crystal & case & method & remark & result \\
\hline
amorphous 1:4:1 indium-gallium-zinc oxide & O atom (bonded to 1 In and 2 Ga; to 2 In and 2 Ga without the defect; 3.82 Å from the defect) at interstitial H (charge -1; as a hydroxyl; nearest metals Ga at 2.3 Å, Ga at 2.5 Å, Ga at 2.5 Å, Ga at 2.6 Å and Ga at 2.7 Å) & r2SCAN & such values missed their lab check; a learned potential made the glass; it may ionize in a larger cell; metals trap two of the electrons, and in HSE06 such forms are almost never as stable as charge +1 & electric quadrupole coupling constant C_Q of the O-17 nucleus 5.13 MHz; asymmetry parameter of the nuclear quadrupole interaction 0.57 \\
amorphous Ga-Zn oxide (Ga:Zn = 5:1) & O atom (bonded to 3 Ga; 2.79 Å from the defect) (the lower in coupling of 2 such) at an O vacancy holding one H (charge +1; as H on metal; the missing O was bonded to 3 Ga; nearest metals Ga at 1.7 Å, Ga at 2.3 Å, Ga at 2.5 Å, Ga at 2.9 Å and Ga at 3.3 Å) & r2SCAN & such values missed their lab check; a learned potential made the glass & electric quadrupole coupling constant C_Q of the O-17 nucleus 5.31 MHz; asymmetry parameter of the nuclear quadrupole interaction 0.19 \\
non-crystalline In-Zn oxide of metal composition In:Zn = 1:1 & O atom (bonded to 1 In and 3 Zn at 1.92 to 2.08 Å), quenched, defect-free, sample ID 5 & r2SCAN with semicore states & such values missed their lab check; a learned potential made the glass & electric quadrupole coupling constant C_Q of the O-17 nucleus 3.35 MHz \\
non-crystalline In-Zn oxide of metal composition In:Zn = 5:1 & O atom (bonded to 2 In and 2 Zn; 2.93 Å from the defect) at an O vacancy holding two H (charge 0; as two H on metals; the missing O was bonded to 3 In; nearest metals In at 2.0 Å, In at 2.3 Å, In at 2.5 Å, Zn at 2.9 Å and In at 3.4 Å) & LAK on r2SCAN geometries & such values missed their lab check; a learned potential made the glass & electric quadrupole coupling constant C_Q of the O-17 nucleus -0.93 MHz \\
amorphous In-Ga-Zn oxide (In:Ga:Zn = 10:1:1) & O atom (bonded to 2 In and 1 Ga; 1.91 Å from the defect) at interstitial H (charge -1; as a hydroxyl; nearest metals In at 2.4 Å, In at 2.7 Å, In at 2.8 Å, Ga at 2.9 Å and In at 3.4 Å) & LAK on r2SCAN geometries & such values missed their lab check; a learned potential made the glass; the structure isn't a minimum in HSE06; it may ionize in a larger cell; metals trap two of the electrons, and in HSE06 such forms are almost never as stable as charge +1; includes a lasting rearrangement of the glass & electric quadrupole coupling constant C_Q of the O-17 nucleus 4.97 MHz \\
amorphous 3:1:2 indium-gallium-zinc oxide & O atom (bonded to 3 In and 1 Zn; to 2 In and 1 Zn without the defect; 2.72 Å from the defect) at an O vacancy holding two H (charge +2; as one H on metal and a hydroxyl; the missing O was bonded to 4 In; nearest metals In at 2.1 Å, In at 2.3 Å, In at 2.3 Å, In at 2.6 Å and Ga at 3.5 Å) & r2SCAN & such values missed their lab check; a learned potential made the glass & electric quadrupole coupling constant C_Q of the O-17 nucleus -2.19 MHz; asymmetry parameter of the nuclear quadrupole interaction 0.68 \\
amorphous Ga-Zn oxide (Ga:Zn = 2:1) & O atom (bonded to 2 Ga and 1 Zn; 3.88 Å from the defect) at an O vacancy with one H 3.6 Å away (charge -1; as H on metal; the missing O was bonded to 2 Ga and 1 Zn; the metals nearest to the vacant site are Ga at 1.5 Å, Ga at 1.6 Å, Zn at 2.1 Å, Ga at 3.2 Å and Ga at 3.2 Å) & r2SCAN & such values missed their lab check; a learned potential made the glass; metals trap two of the electrons; includes a lasting rearrangement of the glass & electric quadrupole coupling constant C_Q of the O-17 nucleus 5.51 MHz; asymmetry parameter of the nuclear quadrupole interaction 0.06 \\
amorphous In-Zn oxide (In:Zn = 1:3) & O atom (neighbours Zn at 1.87 Å (which has 3 O), Zn at 2.02 Å (4 O), Zn at 2.08 Å (4 O), In at 2.26 Å (5 O); 1.49 Å from the defect) at an O vacancy (charge +2; the missing O was bonded to 1 In and 3 Zn; nearest metals Zn at 2.1 Å, Zn at 2.1 Å, In at 2.5 Å, Zn at 2.8 Å and In at 3.3 Å) & LAK on r2SCAN geometries & such values missed their lab check; a learned potential made the glass; the sign means little, as η is near 1 & electric quadrupole coupling constant C_Q of the O-17 nucleus -1.27 MHz; asymmetry parameter of the nuclear quadrupole interaction 0.60 \\
amorphous In-Ga-Zn oxide (In:Ga:Zn = 3:2:1) & O atom (bonded to 2 In, 1 Ga and 1 Zn; to 3 In and 1 Zn without the defect; 3.38 Å from the defect) at interstitial H (charge +1; as a hydroxyl; nearest metals Ga at 2.5 Å, In at 2.6 Å, Ga at 2.6 Å, In at 2.7 Å and In at 2.8 Å) & HSE06 on r2SCAN geometries & such values missed their lab check; a learned potential made the glass & electric quadrupole coupling constant C_Q of the O-17 nucleus 1.53 MHz \\
InGaZnO$_4$ (amorphous) & O atom (bonded to 3 Ga; 3.98 Å from the defect) at an O vacancy with one H 2.7 Å away (charge -1; as H on metal; the missing O was bonded to 1 In and 2 Zn; the metals nearest to the vacant site are Zn at 1.2 Å, Zn at 1.8 Å, In at 2.3 Å, Ga at 2.9 Å and Ga at 2.9 Å) & HSE06 on r2SCAN geometries & such values missed their lab check; a learned potential made the glass; metals trap two of the electrons, and in HSE06 such forms are almost never as stable as charge +1 & electric quadrupole coupling constant C_Q of the O-17 nucleus 5.08 MHz \\
amorphous In-Ga oxide (In:Ga = 1:1) & O atom (bonded to 2 In and 1 Ga; 2.95 Å from the defect) at an O vacancy holding one H (charge +1; as H on metal; the missing O was bonded to 3 Ga; nearest metals Ga at 1.7 Å, Ga at 2.0 Å, Ga at 2.3 Å, Ga at 3.3 Å and In at 3.5 Å) & HSE06 on r2SCAN geometries & such values missed their lab check; a learned potential made the glass & electric quadrupole coupling constant C_Q of the O-17 nucleus 6.90 MHz \\
amorphous In-Ga-Zn oxide (In:Ga:Zn = 1:1:4) & O atom (bonded to 2 Ga and 2 Zn at 1.91 to 2.10 Å), defect-free, quenched sample 6 & r2SCAN with semicore states & such values missed their lab check; a learned potential made the glass & electric quadrupole coupling constant C_Q of the O-17 nucleus 1.64 MHz \\
amorphous 1:3:6 indium-gallium-zinc oxide & O atom (bonded to 1 Ga and 2 Zn; 3.00 Å from the defect) at an O vacancy (charge +2; the missing O was bonded to 1 Ga and 3 Zn; nearest metals Zn at 2.0 Å, Zn at 2.0 Å, Ga at 2.2 Å, Zn at 2.8 Å and Ga at 3.0 Å) & HSE06 on r2SCAN geometries & such values missed their lab check; a learned potential made the glass; includes a lasting rearrangement of the glass; the sign means little, as η is near 1 & electric quadrupole coupling constant C_Q of the O-17 nucleus -4.43 MHz \\
non-crystalline In-Zn oxide of metal composition In:Zn = 2:1 & O atom (bonded to 3 In and 1 Zn; 3.42 Å from the defect) at interstitial H (charge -1; as a hydroxyl; nearest metals Zn at 2.2 Å, In at 2.3 Å, In at 2.4 Å, In at 2.6 Å and Zn at 2.7 Å) & r2SCAN & such values missed their lab check; a learned potential made the glass; it may ionize in a larger cell; metals trap two of the electrons, and in HSE06 such forms are almost never as stable as charge +1; includes a lasting rearrangement of the glass & electric quadrupole coupling constant C_Q of the O-17 nucleus 2.40 MHz; asymmetry parameter of the nuclear quadrupole interaction 0.73 \\
amorphous In-Ga oxide (In:Ga = 2:1) & O atom (bonded to 2 In and 1 Ga; 3.54 Å from the defect) at an O vacancy (charge 0; the missing O was bonded to 3 In and 1 Ga; nearest metals In at 2.0 Å, In at 2.1 Å, In at 2.1 Å, Ga at 2.3 Å and Ga at 4.0 Å) & r2SCAN & such values missed their lab check; a learned potential made the glass; it may ionize in a larger cell & electric quadrupole coupling constant C_Q of the O-17 nucleus 4.97 MHz; asymmetry parameter of the nuclear quadrupole interaction 0.13 \\
amorphous In-Ga oxide (In:Ga = 1:5) & O atom (bonded to 1 In and 2 Ga; 3.89 Å from the defect) at an O vacancy holding one H (charge -1; as H on metal; the missing O was bonded to 1 In and 2 Ga; nearest metals In at 1.8 Å, Ga at 2.0 Å, Ga at 2.2 Å, Ga at 3.3 Å and Ga at 3.5 Å) & r2SCAN & such values missed their lab check; a learned potential made the glass; metals trap two of the electrons, and in HSE06 such forms are almost never as stable as charge +1 & electric quadrupole coupling constant C_Q of the O-17 nucleus 6.01 MHz; asymmetry parameter of the nuclear quadrupole interaction 0.29 \\
non-crystalline In-Ga oxide of metal composition In:Ga = 3:1 & O atom (bonded to 2 In and 2 Ga at 1.89 to 2.27 Å), quenched, defect-free, sample ID 7 & r2SCAN with semicore states & such values missed their lab check; a learned potential made the glass & electric quadrupole coupling constant C_Q of the O-17 nucleus -2.33 MHz \\
non-crystalline Ga-Zn oxide of metal composition Ga:Zn = 1:5 & O atom (bonded to 4 Zn; 2.51 Å from the defect) at an O vacancy with one H 2.8 Å away (charge -1; as H on metal; the missing O was bonded to 1 Ga and 2 Zn; the metals nearest to the vacant site are Zn at 1.5 Å, Ga at 1.6 Å, Zn at 1.9 Å, Zn at 3.2 Å and Zn at 3.5 Å) & r2SCAN & such values missed their lab check; a learned potential made the glass; metals trap two of the electrons, and in HSE06 such forms are almost never as stable as charge +1 & electric quadrupole coupling constant C_Q of the O-17 nucleus 4.27 MHz; asymmetry parameter of the nuclear quadrupole interaction 0.34 \\
amorphous 2:1:2 indium-gallium-zinc oxide & O atom (bonded to 3 In and 1 Zn; 2.56 Å from the defect) at interstitial H (charge -1; as H on metal; nearest metals Zn at 1.6 Å, In at 2.1 Å, In at 2.6 Å, In at 3.0 Å and In at 3.4 Å) & r2SCAN & such values missed their lab check; a learned potential made the glass; usually not the lowest form at this charge & electric quadrupole coupling constant C_Q of the O-17 nucleus -3.06 MHz; asymmetry parameter of the nuclear quadrupole interaction 0.44 \\
non-crystalline In-Ga oxide of metal composition In:Ga = 1:2 & O atom (bonded to 1 In and 2 Ga; 2.73 Å from the defect) at an O vacancy (charge +2; the missing O was bonded to 3 Ga; nearest metals Ga at 2.2 Å, Ga at 2.6 Å, Ga at 2.6 Å, Ga at 3.1 Å and Ga at 3.2 Å) & HSE06 on r2SCAN geometries & such values missed their lab check; a learned potential made the glass; includes a lasting rearrangement of the glass & electric quadrupole coupling constant C_Q of the O-17 nucleus 4.17 MHz \\
non-crystalline In-Zn oxide of metal composition In:Zn = 1:5 & O atom (bonded to 4 Zn; 3.19 Å from the defect) at an O vacancy (charge +2; the missing O was bonded to 4 Zn; nearest metals Zn at 1.9 Å, Zn at 2.2 Å, Zn at 2.5 Å, Zn at 2.5 Å and Zn at 3.3 Å) & r2SCAN & such values missed their lab check; a learned potential made the glass & electric quadrupole coupling constant C_Q of the O-17 nucleus -2.03 MHz; asymmetry parameter of the nuclear quadrupole interaction 0.56 \\
amorphous 2:1:3 indium-gallium-zinc oxide & O atom (bonded to 1 In and 3 Zn at 1.89 to 2.27 Å), quenched, defect-free, sample ID 3 & r2SCAN with semicore states & such values missed their lab check; a learned potential made the glass & electric quadrupole coupling constant C_Q of the O-17 nucleus 1.91 MHz \\
amorphous 2:3:1 indium-gallium-zinc oxide & O atom (neighbours Ga at 1.86 Å (which has 4 O), Ga at 1.95 Å (5 O), In at 2.16 Å (4 O); 3.64 Å from the defect) at interstitial H (charge -1; as H on metal; nearest metals In at 1.7 Å, Zn at 2.7 Å, Zn at 2.9 Å, Ga at 3.3 Å and Ga at 3.8 Å) & LAK on r2SCAN geometries & such values missed their lab check; a learned potential made the glass; usually not the lowest form at this charge; includes a lasting rearrangement of the glass & electric quadrupole coupling constant C_Q of the O-17 nucleus 5.95 MHz; asymmetry parameter of the nuclear quadrupole interaction 0.43 \\
amorphous 4:1:1 indium-gallium-zinc oxide & O atom (neighbours In at 2.10 Å (which has 5 O), In at 2.15 Å (5 O), In at 2.18 Å (4 O); 2.34 Å from the defect) at an O vacancy with one H 3.6 Å away (charge -1; as H on metal; the missing O was bonded to 2 In, 1 Ga and 1 Zn; the metals nearest to the vacant site are Zn at 1.8 Å, In at 1.8 Å, Zn at 2.5 Å, In at 2.7 Å and In at 3.5 Å) & r2SCAN & such values missed their lab check; a learned potential made the glass; it may ionize in a larger cell; metals trap two of the electrons, and in HSE06 such forms are almost never as stable as charge +1 & electric quadrupole coupling constant C_Q of the O-17 nucleus 5.78 MHz; asymmetry parameter of the nuclear quadrupole interaction 0.18 \\
amorphous 3:1:1 indium-gallium-zinc oxide & O atom (bonded to 4 In; 3.77 Å from the defect) at an O vacancy holding one H (charge -1; as H on metal; the missing O was bonded to 3 In and 1 Ga; nearest metals Ga at 1.6 Å, In at 1.8 Å, In at 2.3 Å, In at 2.7 Å and In at 3.4 Å) & HSE06 on r2SCAN geometries & such values missed their lab check; a learned potential made the glass; metals trap two of the electrons, and in HSE06 such forms are almost never as stable as charge +1 & electric quadrupole coupling constant C_Q of the O-17 nucleus 5.63 MHz \\
In$_2$O$_3$ (amorphous) & O atom (bonded to 4 In at 2.12 to 2.22 Å), quenched, defect-free, sample ID 6 & LAK on r2SCAN geometries & such values missed their lab check; a learned potential made the glass; the sign means little, as η is near 1 & electric quadrupole coupling constant C_Q of the O-17 nucleus -1.06 MHz \\
amorphous In-Ga-Zn oxide (In:Ga:Zn = 1:1:2) & O atom (bonded to 1 Ga and 2 Zn; 3.14 Å from the defect) (the lower in coupling of 2 such) at an O vacancy (charge 0; the missing O was bonded to 1 Ga and 3 Zn; nearest metals Ga at 1.4 Å, Zn at 1.7 Å, Zn at 1.7 Å, Zn at 2.3 Å and Zn at 3.3 Å) & r2SCAN & such values missed their lab check; a learned potential made the glass & electric quadrupole coupling constant C_Q of the O-17 nucleus 4.58 MHz; asymmetry parameter of the nuclear quadrupole interaction 0.30 \\
amorphous 5:1:6 indium-gallium-zinc oxide & O atom (bonded to 1 In and 3 Zn; 3.74 Å from the defect) at an O vacancy (charge +2; the missing O was bonded to 2 In and 2 Zn; nearest metals Zn at 2.1 Å, In at 2.2 Å, In at 2.6 Å, Zn at 2.8 Å and Zn at 3.1 Å) & HSE06 on r2SCAN geometries & such values missed their lab check; a learned potential made the glass; the sign means little, as η is near 1 & electric quadrupole coupling constant C_Q of the O-17 nucleus -1.55 MHz \\
non-crystalline Ga-Zn oxide of metal composition Ga:Zn = 1:1 & O atom (bonded to 2 Ga and 2 Zn at 1.86 to 2.14 Å), quenched, defect-free, sample ID 4 & r2SCAN with semicore states & such values missed their lab check; a learned potential made the glass & electric quadrupole coupling constant C_Q of the O-17 nucleus -2.25 MHz \\
amorphous Ga-Zn oxide (Ga:Zn = 1:2) & O atom (bonded to 4 Zn; 3.03 Å from the defect) at interstitial H (charge -1; as H on metal; nearest metals Zn at 1.7 Å, Ga at 1.7 Å, Zn at 2.7 Å, Zn at 3.0 Å and Zn at 3.1 Å) & LAK on r2SCAN geometries & such values missed their lab check; a learned potential made the glass; usually not the lowest form at this charge & electric quadrupole coupling constant C_Q of the O-17 nucleus 4.09 MHz \\
Ga$_2$O$_3$ (amorphous) & O atom (bonded to 3 Ga; 2.82 Å from the defect) at an O vacancy holding one H (charge +1; as H on metal; the missing O was bonded to 3 Ga; nearest metals Ga at 1.8 Å, Ga at 2.1 Å, Ga at 2.4 Å, Ga at 3.2 Å and Ga at 3.5 Å) & HSE06 on r2SCAN geometries & such values missed their lab check; a learned potential made the glass & electric quadrupole coupling constant C_Q of the O-17 nucleus 6.76 MHz \\
amorphous 1:2:1 indium-gallium-zinc oxide & O atom (bonded to 1 Ga and 3 Zn; 2.48 Å from the defect) at an O vacancy with one H 3.9 Å away (charge -1; as H on metal; the missing O was bonded to 1 In and 2 Ga; the metals nearest to the vacant site are In at 1.4 Å, Ga at 1.7 Å, Zn at 2.2 Å, Ga at 2.8 Å and Zn at 3.6 Å) & LAK on r2SCAN geometries & such values missed their lab check; a learned potential made the glass; metals trap two of the electrons, and in HSE06 such forms are almost never as stable as charge +1; the sign means little, as η is near 1 & electric quadrupole coupling constant C_Q of the O-17 nucleus 2.19 MHz \\